According to r2SCAN, CaAgO2 [Cmmm] (remark: has imaginary modes) has a largest imaginary phonon frequency of -108 cm^-1.
At the r2SCAN level, KY(BH4)4 (potassium yttrium borohydride) [Cmcm] (remark: has imaginary modes) shows a largest imaginary phonon frequency of -110 cm^-1, a phonon cut-off frequency ν_max of 2588 cm^-1 and a highest zone-centre LO frequency of 2588 cm^-1.
At the r2SCAN+rVV10 level, Cs3FeSe3 [Cmce] (remark: has imaginary modes) shows a largest imaginary phonon frequency of -9 cm^-1, a phonon cut-off frequency ν_max of 280 cm^-1 and a highest zone-centre LO frequency of 280 cm^-1.
At the r2SCAN level, SiP2O7 (silicon pyrophosphate) [P63/m] (remark: has imaginary modes) shows a largest imaginary phonon frequency of -37 cm^-1, a phonon cut-off frequency ν_max of 1297 cm^-1 and a highest zone-centre LO frequency of 1292 cm^-1.
According to r2SCAN+rVV10, W2MoSe6 [P-6m2] (remark: has imaginary modes) has a largest imaginary phonon frequency of -9 cm^-1 and a phonon cut-off frequency ν_max of 355 cm^-1.
At the r2SCAN level, CaCuScTeS2 [Cmcm] (remark: has imaginary modes) shows a largest imaginary phonon frequency of -14 cm^-1, a phonon cut-off frequency ν_max of 336 cm^-1 and a highest zone-centre LO frequency of 336 cm^-1.
According to r2SCAN+rVV10, BaBiSe2F [P4/nmm] (remark: has imaginary modes) has a largest imaginary phonon frequency of -77 cm^-1, a phonon cut-off frequency ν_max of 352 cm^-1 and a highest zone-centre LO frequency of 352 cm^-1.
According to r2SCAN+rVV10, Ba4OSe2S [Imma] (remark: has imaginary modes) has a largest imaginary phonon frequency of -81 cm^-1, a phonon cut-off frequency ν_max of 276 cm^-1 and a highest zone-centre LO frequency of 276 cm^-1.
According to r2SCAN+rVV10, In2Se [Pnnm] (remark: has imaginary modes) has a largest imaginary phonon frequency of -29 cm^-1 and a phonon cut-off frequency ν_max of 157 cm^-1.
According to r2SCAN+U, MnSb2O6Te [C2/c] (remark: has imaginary modes) has a largest imaginary phonon frequency of -97 cm^-1, a phonon cut-off frequency ν_max of 695 cm^-1 and a highest zone-centre LO frequency of 694 cm^-1.
At the r2SCAN+rVV10 level, ordered Cd0.5Zn0.5Se [Pnma] (remark: has imaginary modes) shows a largest imaginary phonon frequency of -32 cm^-1 and a phonon cut-off frequency ν_max of 246 cm^-1.
According to r2SCAN+rVV10, TiS2 (titanium disulfide) [P63/mmc] (remark: has imaginary modes) has a largest imaginary phonon frequency of -34 cm^-1.
According to r2SCAN, InS (indium monosulfide) [I4/mmm] (remark: has imaginary modes) has a largest imaginary phonon frequency of -49 cm^-1 and a phonon cut-off frequency ν_max of 316 cm^-1.
According to r2SCAN+rVV10, Ag3(AsF6)F2 [C222] (remark: has imaginary modes) has a largest imaginary phonon frequency of -52 cm^-1, a phonon cut-off frequency ν_max of 735 cm^-1 and a highest zone-centre LO frequency of 732 cm^-1.
At the r2SCAN+rVV10 level, BaYAuSe3 [Cmcm] (remark: has imaginary modes) shows a largest imaginary phonon frequency of -17 cm^-1, a phonon cut-off frequency ν_max of 210 cm^-1 and a highest zone-centre LO frequency of 210 cm^-1.
According to r2SCAN+rVV10, CuC8H16S4Br [I4] (remark: has imaginary modes) has a largest imaginary phonon frequency of -62 cm^-1 and a phonon cut-off frequency ν_max of 3100 cm^-1.